{"compound": "LiCdBN2", "space_group": "I-4m2", "system": "on the lattice of LiMgBN2", "method": "r2SCAN+rVV10", "calculated minimum direct band gap [eV]": 2.627}